First-principles data

With LAK on r2SCAN geometries, we obtain for an O atom (neighbours Ga at 1.82 Å (which has 3 O), Ga at 2.01 Å (5 O), In at 2.28 Å (6 O), Zn at 2.28 Å (4 O); 5.49 Å from the defect) at an O vacancy (charge +1; the missing O was bonded to 1 Ga and 3 Zn; nearest metals Zn at 2.1 Å, Zn at 2.2 Å, Zn at 2.5 Å, Ga at 2.5 Å and Ga at 3.1 Å) in amorphous In-Ga-Zn oxide (In:Ga:Zn = 1:3:6) (remark: not checked against measurements; a learned potential made the glass; this form is never the stable one in HSE06) a ¹⁷O isotropic hfcc of -24.3 MHz, a principal ¹⁷O hyperfine coupling constant of smallest magnitude of -12.3 MHz, an oxygen-17 principal hyperfine parameter A of intermediate magnitude of -12.7 MHz and a ¹⁷O hyperfine principal value (largest in magnitude) of -47.8 MHz. With r²SCAN, we obtain for an O atom (neighbours Zn at 2.02 Å (which has 3 O), In at 2.05 Å (4 O), In at 2.07 Å (5 O); 2.37 Å from the defect) at an O vacancy holding two H (charge +1; as two H on metals; the missing O was bonded to 1 In and 3 Zn; nearest metals Zn at 1.8 Å, Zn at 1.9 Å, Zn at 2.1 Å, In at 2.6 Å and Ga at 3.2 Å) in amorphous phase of In-Ga-Zn-O with 1:1:4 cation stoichiometry (remark: a learned potential made the glass; this form is never the stable one in HSE06) a ¹⁷O isotropic hfcc of -46.8 MHz, a principal ¹⁷O hyperfine coupling constant of smallest magnitude of -30.5 MHz, an oxygen-17 principal hyperfine parameter A of intermediate magnitude of -30.7 MHz and a ¹⁷O hyperfine principal value (largest in magnitude) of -79.2 MHz. With r²SCAN, we obtain for an O atom (neighbours Ga at 1.86 Å (which has 4 O), In at 2.12 Å (5 O), In at 2.13 Å (3 O); 2.79 Å from the defect) at an O vacancy holding one H (charge 0; as H on metal; the missing O was bonded to 2 In, 1 Ga and 1 Zn; nearest metals Ga at 1.8 Å, Zn at 1.8 Å, In at 2.3 Å, In at 3.5 Å and In at 3.6 Å) in amorphous InGaZnO4 cooled from the melt at 270 K/ps (remark: not checked against measurements; a learned potential made the glass; this form is never the stable one in HSE06) a ¹⁷O isotropic hfcc of -35.4 MHz, a principal ¹⁷O hyperfine coupling constant of smallest magnitude of -25.3 MHz, an oxygen-17 principal hyperfine parameter A of intermediate magnitude of -25.8 MHz and a ¹⁷O hyperfine principal value (largest in magnitude) of -55.2 MHz. Calculations on an O atom (neighbours Ga at 1.89 Å (which has 5 O), Ga at 1.92 Å (3 O), Zn at 1.96 Å (4 O), Zn at 2.25 Å (5 O); 3.26 Å from the defect) at an O vacancy holding one H (charge 0; as H on metal; the missing O was bonded to 2 Ga and 1 Zn; nearest metals Ga at 1.7 Å, Ga at 1.8 Å, Zn at 2.0 Å, Ga at 3.5 Å and Zn at 3.6 Å) in amorphous phase of In-Ga-Zn-O with 1:3:2 cation stoichiometry with r²SCAN (remark: not checked against measurements; a learned potential made the glass; this form is never the stable one in HSE06) yield a ¹⁷O isotropic hfcc of -38.8 MHz, a principal ¹⁷O hyperfine coupling constant of smallest magnitude of -29.6 MHz, an oxygen-17 principal hyperfine parameter A of intermediate magnitude of -29.7 MHz and a ¹⁷O hyperfine principal value (largest in magnitude) of -57.3 MHz. With r²SCAN, we obtain for an O atom (neighbours Ga at 1.83 Å (which has 4 O), Ga at 1.84 Å (4 O), Ga at 1.89 Å (3 O); 2.89 Å from the defect) at an O vacancy (charge +1; the missing O was bonded to 3 Ga; nearest metals Ga at 1.8 Å, Ga at 1.8 Å, Ga at 2.8 Å, Ga at 3.1 Å and Ga at 3.6 Å) in Ga2O3 with an amorphous structure (remark: not checked against measurements; a learned potential made the glass; this form is never the stable one in HSE06) a ¹⁷O isotropic hfcc of -82.0 MHz, a principal ¹⁷O hyperfine coupling constant of smallest magnitude of -73.0 MHz, an oxygen-17 principal hyperfine parameter A of intermediate magnitude of -73.0 MHz and a ¹⁷O hyperfine principal value (largest in magnitude) of -101 MHz. With LAK on r2SCAN geometries, we obtain for an O atom (neighbours Ga at 1.81 Å (which has 5 O), Ga at 1.81 Å (4 O), Ga at 2.28 Å (4 O); 4.45 Å from the defect) at an O vacancy holding one H (charge 0; as H on metal; the missing O was bonded to 3 Ga; nearest metals Ga at 1.8 Å, Ga at 1.9 Å, Ga at 2.3 Å, Ga at 2.9 Å and Ga at 3.3 Å) in amorphous oxide of Ga and Zn in the atomic ratio 5:1 (remark: not checked against measurements; a learned potential made the glass; this form is never the stable one in HSE06) a ¹⁷O isotropic hfcc of -40.1 MHz, a principal ¹⁷O hyperfine coupling constant of smallest magnitude of -32.1 MHz, an oxygen-17 principal hyperfine parameter A of intermediate magnitude of -32.4 MHz and a ¹⁷O hyperfine principal value (largest in magnitude) of -55.9 MHz. Calculations on an O atom (neighbours Zn at 1.95 Å (which has 4 O), Zn at 2.01 Å (4 O), Zn at 2.08 Å (4 O), Ga at 2.10 Å (4 O); 2.51 Å from the defect) at an O vacancy (charge +1; the missing O was bonded to 2 In, 1 Ga and 1 Zn; nearest metals Ga at 1.8 Å, In at 2.3 Å, In at 2.4 Å, Zn at 2.5 Å and Ga at 3.2 Å) in amorphous phase of In-Ga-Zn-O with 2:1:3 cation stoichiometry with LAK on r2SCAN geometries (remark: not checked against measurements; a learned potential made the glass; it may ionize in a larger cell; this form is never the stable one in HSE06) yield a ¹⁷O isotropic hfcc of -58.5 MHz, a principal ¹⁷O hyperfine coupling constant of smallest magnitude of -52.2 MHz, an oxygen-17 principal hyperfine parameter A of intermediate magnitude of -52.3 MHz and a ¹⁷O hyperfine principal value (largest in magnitude) of -71.0 MHz. Calculations on an O atom (neighbours Ga at 1.85 Å (which has 3 O), Zn at 2.00 Å (4 O), Zn at 2.12 Å (5 O), In at 2.26 Å (6 O); 3.03 Å from the defect) at an O vacancy (charge +1; the missing O was bonded to 2 In, 1 Ga and 1 Zn; nearest metals Ga at 1.9 Å, In at 2.1 Å, Zn at 2.5 Å, In at 2.7 Å and Ga at 3.0 Å) in amorphous In-Ga-Zn oxide (In:Ga:Zn = 1:1:2) with HSE06 on r2SCAN geometries (remark: not checked against measurements; a learned potential made the glass; this form is never the stable one in HSE06) yield a ¹⁷O isotropic hfcc of -39.3 MHz, a principal ¹⁷O hyperfine coupling constant of smallest magnitude of -30.9 MHz, an oxygen-17 principal hyperfine parameter A of intermediate magnitude of -31.2 MHz and a ¹⁷O hyperfine principal value (largest in magnitude) of -55.7 MHz. Calculations on an O atom (neighbours Ga at 1.84 Å (which has 3 O), Ga at 1.89 Å (4 O), In at 2.18 Å (6 O); 3.28 Å from the defect) at an O vacancy (charge +1; the missing O was bonded to 1 Ga and 2 Zn; nearest metals Ga at 1.8 Å, Zn at 2.0 Å, Zn at 2.8 Å, Zn at 3.0 Å and Zn at 3.3 Å) in amorphous In-Ga-Zn oxide (In:Ga:Zn = 2:1:1) with HSE06 on r2SCAN geometries (remark: not checked against measurements; a learned potential made the glass; this form is never the stable one in HSE06) yield a ¹⁷O isotropic hfcc of -44.1 MHz, a principal ¹⁷O hyperfine coupling constant of smallest magnitude of -32.4 MHz, an oxygen-17 principal hyperfine parameter A of intermediate magnitude of -33.2 MHz and a ¹⁷O hyperfine principal value (largest in magnitude) of -66.7 MHz. With HSE06 on r2SCAN geometries, we obtain for an O atom (neighbours Zn at 1.91 Å (which has 4 O), Zn at 1.93 Å (4 O), In at 2.03 Å (4 O); 2.35 Å from the defect) at interstitial H (charge 0; as H on metal; nearest metals Zn at 1.8 Å, Zn at 1.8 Å, In at 3.0 Å, In at 3.1 Å and Zn at 3.2 Å) in amorphous oxide of In and Zn in the atomic ratio 1:2 (remark: a learned potential made the glass; the structure isn't a minimum in HSE06; this form is never the stable one in HSE06) a ¹⁷O isotropic hfcc of -54.0 MHz, a principal ¹⁷O hyperfine coupling constant of smallest magnitude of -33.4 MHz, an oxygen-17 principal hyperfine parameter A of intermediate magnitude of -33.7 MHz and a ¹⁷O hyperfine principal value (largest in magnitude) of -95.0 MHz. Calculations on an O atom (neighbours Zn at 1.89 Å (which has 4 O), Zn at 2.03 Å (4 O), Zn at 2.10 Å (5 O), Zn at 2.10 Å (4 O); 2.77 Å from the defect) at interstitial H (charge 0; as H on metal; nearest metals Zn at 1.7 Å, Zn at 1.7 Å, Zn at 2.5 Å, Zn at 2.9 Å and Zn at 3.0 Å) in amorphous oxide of In and Zn in the atomic ratio 1:5 with r²SCAN (remark: a learned potential made the glass; the structure isn't a minimum in HSE06; this form is never the stable one in HSE06) yield a ¹⁷O isotropic hfcc of -26.6 MHz, a principal ¹⁷O hyperfine coupling constant of smallest magnitude of -0.5 MHz, an oxygen-17 principal hyperfine parameter A of intermediate magnitude of -1.1 MHz and a ¹⁷O hyperfine principal value (largest in magnitude) of -78.1 MHz. With r²SCAN, we obtain for an O atom (neighbours Ga at 1.84 Å (which has 3 O), Ga at 1.94 Å (5 O), Ga at 2.04 Å (5 O); 3.88 Å from the defect) at an O vacancy holding one H (charge 0; as H on metal; the missing O was bonded to 3 In and 1 Ga; nearest metals Ga at 1.8 Å, In at 2.2 Å, In at 2.4 Å, In at 2.8 Å and Ga at 3.0 Å) in amorphous oxide of In and Ga in the atomic ratio 1:2 (remark: not checked against measurements; a learned potential made the glass; this form is never the stable one in HSE06) a ¹⁷O isotropic hfcc of -66.0 MHz, a principal ¹⁷O hyperfine coupling constant of smallest magnitude of -49.0 MHz, an oxygen-17 principal hyperfine parameter A of intermediate magnitude of -49.0 MHz and a ¹⁷O hyperfine principal value (largest in magnitude) of -100 MHz.